We ran r²SCAN on a Zn-on-Cu substitution (Zn_Cu) (site 2 of 3) in Cu2O3 (Cmmm) (on 1 of 12 sublattice sites) and found that its cell parameter a is 7.476 Å, its lattice parameter b is 9.470 Å, its lattice constant c is 2.836 Å, its avg. dopant–NN distance (4 neighbors) is 1.896 Å and its relative variation of the volume per atom is 1.599 %.

We ran r²SCAN on an Al-on-Pt substitution (Al_Pt) (site 1 of 3) in Pt5Ag3 (Cm) (on 1 of 20 sublattice sites) and found that its cell parameter a is 5.671 Å, its lattice parameter b is 16.09 Å, its lattice constant c is 2.777 Å, its avg. dopant–NN distance (12 neighbors) is 2.809 Å and its relative variation of the volume per atom is -0.235 %.

When LiZnSc4Ni2 (P4/mmm) is calculated with r²SCAN, the cell parameter a is 3.222 Å, the lattice constant c is 6.698 Å, the ρ_calc is 4.411 g/cc, the ⟨dNN⟩ is 2.786 Å, the mean separation ⟨d⟩ between lithium and its 12 closest neighbors is 3.020 Å and the mean separation ⟨d⟩ between zinc and its 12 closest neighbors is 3.020 Å.

We ran r²SCAN on an Ag-on-Fe substitution (Ag_Fe) in L12 FePd3 (on 1 of 8 sublattice sites) and found that its cell parameter a is 3.871 Å, its avg. dopant–NN distance (12 neighbors) is 2.793 Å and its relative variation of the volume per atom is 0.831 %.

When Fe7Co (I4/mmm) is calculated with r²SCAN, the cell parameter a is 4.029 Å, the lattice constant c is 11.42 Å, the ρ_calc is 8.060 g/cc, the ⟨dNN⟩ is 2.459 Å and the minimum atomic pair distance r_min is 2.456 Å.

When Sb2SSe2 (C2/m) is calculated with r²SCAN+D3(BJ), the cell parameter a is 6.894 Å, the lattice parameter b is 3.977 Å, the lattice constant c is 9.795 Å, the ρ_calc is 5.515 g/cc, the ⟨dNN⟩ is 2.800 Å and the mean separation ⟨d⟩ between antimony and its 6 closest neighbors is 2.835 Å.

We ran r²SCAN on a Ge-on-B substitution (Ge_B) (site 2 of 2) in AlB2P3 (P63mc) (on 1 of 16 sublattice sites) and found that its cell parameter a is 3.426 Å, its lattice constant c is 17.45 Å, its avg. dopant–NN distance (4 neighbors) is 2.289 Å and its relative variation of the volume per atom is 2.462 %.

We ran r²SCAN on a Si-on-As substitution (Si_As) in BaZrAs2O8 (P-3) (on 1 of 6 sublattice sites) and found that its cell parameter a is 5.358 Å, its lattice constant c is 7.578 Å, its avg. dopant–NN distance (4 neighbors) is 1.622 Å and its relative variation of the volume per atom is 0.139 %.